Simulation summary

Q: What does DFT-r2SCAN give for the (100) surface of HgBeS2 (Pna21) (ending in S over Hg)?
A: The mean in-plane tensile surface stress is 0.2 N/m.

Q: What does DFT-r2SCAN give for Pd3 Sr3 Zn1(001) surface (Cmcm) (a half-occupied layer of Zn termination above Pd)?
A: The mean in-plane tensile surface stress is 0.5 N/m.

Task: estimate the DFT-r2SCAN result for As2 La1 Ni2(112) surface (P4/nmm) (NiAs termination above La2Ni2As2).
Answer: mean in-plane tensile surface stress 0.6 N/m

Task: estimate the DFT-r2SCAN result for the (001) surface of Ba2IrO4 (I41/acd) (ending in O over Ba).
Answer: mean in-plane tensile surface stress 1.9 N/m

Q: What does DFT-r2SCAN give for B2 Ir2 Y1(010) surface (Fddd) (B termination above YIr2)?
A: The mean in-plane tensile surface stress is 2.6 N/m.

Task: estimate the DFT-r2SCAN result for Hg1 K2 O2(001) surface (I4/mmm) (K termination above O).
Answer: mean in-plane tensile surface stress 0.7 N/m

Q: What does DFT-r2SCAN give for Ag2 Pd1 S1(100) surface (Cmcm) (Ag termination above PdS)?
A: The mean in-plane tensile surface stress is -0.6 N/m.

Task: estimate the r²SCAN+rVV10 result for Ba2 Ge1 S4(001) surface (Pnma) (Ba termination above 2 S).
Answer: mean in-plane tensile surface stress 0.2 N/m

Q: What does DFT-r2SCAN give for Au1 Si1 Th1(0001) surface (P-6m2) (a half-occupied layer of Th termination above AuSi)?
A: The mean in-plane tensile surface stress is -0.3 N/m.

Task: estimate the DFT-r2SCAN result for Ga1 N1 Ti2(10-11) surface (P63/mmc) (a half-occupied layer of N termination above Ga).
Answer: mean in-plane tensile surface stress 1.3 N/m

Task: estimate the DFT-r2SCAN result for a (10-11) slab of dimolybdenum nitride (Mo2N) (P63/mmc) (N termination above Mo).
Answer: mean in-plane tensile surface stress 3.2 N/m

Task: estimate the DFT-r2SCAN result for Ga1 Pd1 Ru1 Sc1(110) surface (F-43m) (Ga1 Pd1 Ru1 Sc1 termination above Ga1 Pd1 Ru1 Sc1).
Answer: mean in-plane tensile surface stress 2.7 N/m